{"compound": "TaNbO5 (tantalum niobium oxide)", "space_group": "P21/m", "system": "+2.25% shear, axes [001] and [010]", "method": "PBEsol", "E(ε) − E(0) [meV/atom]": 0.442, "shear stress σs [GPa]": 0.451}
{"compound": "Ta3Mo3N4 (tantalum molybdenum nitride)", "space_group": "P4mm", "system": "+2.25% shear, axes [110] and [001]", "method": "SevenNet-l3i5 (machine-learned potential)", "E(ε) − E(0) [meV/atom]": 1.230, "shear stress σs [GPa]": 1.871}
{"compound": "Si3GeO8", "space_group": "Pmmm", "system": "+1% uniaxial strain parallel to [100]", "method": "rigid-ion Morse (force field)", "E(ε) − E(0) [meV/atom]": 1.065, "applied uniaxial stress (σ > 0 for tension) [GPa]": 3.931}
{"compound": "Ga2SbAs", "space_group": "P3m1", "system": "(0001) biaxial strain, ε = +2%", "method": "PBE", "E(ε) − E(0) [meV/atom]": 7.185, "avg. in-plane stress (+ = tension) [GPa]": 2.170}
{"compound": "MgZn3O4 (magnesium zinc oxide)", "space_group": "P-4m2", "system": "+4.5% uniaxial strain parallel to [110]", "method": "MACE-MPA-0 (machine-learned potential)", "E(ε) − E(0) [meV/atom]": 5.273, "applied uniaxial stress (σ > 0 for tension) [GPa]": 3.201}
{"compound": "Zn2InAl3O8 (zinc indium aluminum oxide)", "space_group": "Cm", "system": "+1% uniaxial strain parallel to [100]", "method": "MACE-MPA-0 (machine-learned potential)", "E(ε) − E(0) [meV/atom]": 0.814, "applied uniaxial stress (σ > 0 for tension) [GPa]": 2.421}
{"compound": "NaCl-type scandium monosulfide", "system": "(111) biaxial strain, ε = +3%", "method": "PET-OMat-S (machine-learned potential)", "E(ε) − E(0) [meV/atom]": 10.73, "avg. in-plane stress (+ = tension) [GPa]": 3.428}
{"compound": "wurtzite gallium nitride", "system": "(11-20) biaxial strain, ε = +3.6%", "method": "PBEsol", "E(ε) − E(0) [meV/atom]": 34.15, "avg. in-plane stress (+ = tension) [GPa]": 13.04}
{"compound": "SiGe", "space_group": "Pmma", "system": "-3% biaxial strain parallel to (100), zero out-of-plane strain", "method": "GFN1-xTB (tight binding)", "E(ε) − E(0) [meV/atom]": 25.78, "avg. in-plane stress (+ = tension) [GPa]": -6.336}
{"compound": "SnGe (tin germanide)", "space_group": "P63mc", "system": "+1.6% strain along the [11-20] axis, no transverse cell relaxation", "method": "PBE", "E(ε) − E(0) [meV/atom]": 2.071, "applied uniaxial stress (σ > 0 for tension) [GPa]": 1.380}
{"compound": "AgNa4F3Br2", "space_group": "Immm", "system": "+1% uniaxial strain parallel to [010]", "method": "PET-MAD-S 1.6+D3(BJ) (machine-learned potential)", "E(ε) − E(0) [meV/atom]": 0.322, "applied uniaxial stress (σ > 0 for tension) [GPa]": 0.567}
{"compound": "In4GaSb5 (indium gallium antimonide)", "space_group": "R3m", "system": "-0.5% uniaxial strain parallel to [11-20]", "method": "PBE", "E(ε) − E(0) [meV/atom]": 0.149, "applied uniaxial stress (σ > 0 for tension) [GPa]": -0.265}
{"compound": "Ge2SbGaTe5", "space_group": "P3m1", "system": "(0001) biaxial strain, ε = +1.5%", "method": "LDA", "E(ε) − E(0) [meV/atom]": 2.447, "avg. in-plane stress (+ = tension) [GPa]": 1.001}
{"compound": "Fe2PtNi", "space_group": "Pmmm", "system": "+3% biaxial strain in the (001) plane", "method": "SevenNet-0 (machine-learned potential)", "E(ε) − E(0) [meV/atom]": 14.33, "avg. in-plane stress (+ = tension) [GPa]": 6.163}
{"compound": "Ti7NbN8", "space_group": "C2/m", "system": "+2% uniaxial strain along [100]", "method": "GFN1-xTB (tight binding)", "E(ε) − E(0) [meV/atom]": 3.262, "applied uniaxial stress (σ > 0 for tension) [GPa]": 5.700}
{"compound": "InGaN2", "space_group": "P3m1", "system": "+2% biaxial strain in the (0001) plane, other dimensions held", "method": "PBE", "E(ε) − E(0) [meV/atom]": 10.40, "avg. in-plane stress (+ = tension) [GPa]": 5.909}
{"compound": "bismuth chloride (BiCl3)", "system": "isolated sheet, -2.4% in-plane biaxial strain", "method": "PET-OMat-S (machine-learned potential)", "E(ε) − E(0) [meV/atom]": 3.754, "average in-plane stress (tensile positive) [N/m]": -0.469}
{"compound": "VWO5 (vanadium tungsten oxide)", "space_group": "Pmm2", "system": "(001) biaxial strain, ε = +3%", "method": "PET-OMat-S (machine-learned potential)", "E(ε) − E(0) [meV/atom]": 27.80, "avg. in-plane stress (+ = tension) [GPa]": 10.37}
{"compound": "wurtzite AlAs", "space_group": "P63mc", "system": "+3% biaxial strain in the (0001) plane", "method": "LDA", "E(ε) − E(0) [meV/atom]": 19.74, "avg. in-plane stress (+ = tension) [GPa]": 4.552}
{"compound": "GeY2S4", "space_group": "I-4m2", "system": "+0.75% uniaxial strain parallel to [001]", "method": "MACE-MPA-0 (machine-learned potential)", "E(ε) − E(0) [meV/atom]": 0.507, "applied uniaxial stress (σ > 0 for tension) [GPa]": 0.892}
{"compound": "La2LuAlO6 (lanthanum lutetium aluminum oxide)", "space_group": "C2/m", "system": "+1.6% strain along the [001] axis, no transverse cell relaxation", "method": "MACE-MPA-0+D3(BJ) (machine-learned potential)", "E(ε) − E(0) [meV/atom]": 3.390, "applied uniaxial stress (σ > 0 for tension) [GPa]": 5.324}
{"compound": "MnFeNi2P2 (manganese iron nickel phosphide)", "space_group": "Pmn21", "system": "+1% uniaxial strain parallel to [100]", "method": "PET-OMat-S (machine-learned potential)", "E(ε) − E(0) [meV/atom]": 0.561, "applied uniaxial stress (σ > 0 for tension) [GPa]": 1.623}
{"compound": "MgLa2WO6 (magnesium lanthanum tungsten oxide)", "space_group": "R-3", "system": "+3.6% biaxial strain parallel to (11-20), zero out-of-plane strain", "method": "PBE", "E(ε) − E(0) [meV/atom]": 29.27, "avg. in-plane stress (+ = tension) [GPa]": 9.396}
{"compound": "Pb4S2SeTe", "space_group": "Pm", "system": "(100) biaxial strain, ε = +2.25%", "method": "r²SCAN+rVV10", "E(ε) − E(0) [meV/atom]": 5.624, "avg. in-plane stress (+ = tension) [GPa]": 1.323}